Simulation summary

DFT (PBE) predicts that sodium antimony disulfide (Pnma) has a net moment of 0.00 μB per atom.